{"compound": "Pb7S2Se3Te2", "space_group": "P-1, no. 2", "system": "neutral missing Pb atom (VPb) (next to 1 S and 5 Se), 28-atom cell, from the pure elements", "method": "HSE06", "remark": "doubtful: it includes the strain energy of another functional's geometry", "formation energy [eV]": 2.51}
{"compound": "In2Ga2SSe3", "space_group": "P1", "system": "neutral Ga vacancy (site 3 of 4), 32-atom cell, from the pure elements", "method": "r2SCAN+D3(BJ)", "remark": "doubtful", "formation energy [eV]": 2.47}
{"compound": "ordered NbW0.5Mo0.5Se4", "space_group": "P1, no. 1", "system": "neutral missing Se atom (VSe) (site 7 of 8), 24-atom cell, from the pure elements", "method": "r2SCAN-L", "remark": "doubtful: it includes the strain energy of another functional's geometry", "formation energy [eV]": 2.46}
{"compound": "Ba3Rh2BiO9", "space_group": "P-3m1", "system": "neutral O vacancy (next to 1 Rh), 30-atom cell, from the pure elements", "method": "TM", "remark": "doubtful: it includes the strain energy of another functional's geometry", "formation energy [eV]": 2.19}
{"compound": "ordered AlP0.5As0.5", "space_group": "R3m, no. 160", "system": "neutral As-on-P antisite defect (AsP) (site 4 of 4), 48-atom cell, from the pure elements", "method": "HSE06", "remark": "doubtful: it includes the strain energy of another functional's geometry", "formation energy [eV]": 0.15}
{"compound": "Nb5Ti5Si6", "space_group": "Cm, no. 8", "system": "neutral missing Nb atom (VNb) (next to 6 Nb, 5 Si and 4 Ti), 48-atom cell, from the pure elements", "method": "MACE-MPA-0 (machine-learned potential)", "formation energy [eV]": 3.23}
{"compound": "manganese ditelluride", "space_group": "Cmcm, no. 63", "system": "neutral Te-on-Mn antisite defect (TeMn), 24-atom cell, Mn-rich", "method": "rVV10", "formation energy [eV]": 2.06}
{"compound": "Ni3PtZr2Si4", "space_group": "P-4m2, no. 115", "system": "neutral Zr-on-Ni antisite defect (ZrNi) (5-fold site), 40-atom cell, from the pure elements", "method": "PBEsol", "formation energy [eV]": 4.79}
{"compound": "PdCs2SeTe", "space_group": "Imm2, no. 44", "system": "neutral Pd-on-Te antisite defect (PdTe), 35-atom cell, from the pure elements", "method": "HSE06", "remark": "doubtful: it includes the strain energy of another functional's geometry", "formation energy [eV]": 2.36}
{"compound": "ordered Ga0.25Al0.75As", "space_group": "I-42m, no. 121", "system": "neutral missing Al atom (VAl) (site 2 of 2), 32-atom cell, from the pure elements", "method": "PBEsol", "formation energy [eV]": 3.78}
{"compound": "ZnCN2", "space_group": "R-3m", "system": "neutral F interstitial, 32-atom cell, from the pure elements", "method": "SevenNet-0 (machine-learned potential)", "formation energy [eV]": -0.26}
{"compound": "Sn5AuSb4", "space_group": "I4/mmm, no. 139", "system": "neutral Sn self-interstitial (Sn_{i}), 30-atom cell, from the pure elements", "method": "PET-MAD-S 1.6 (machine-learned potential)", "formation energy [eV]": 0.26}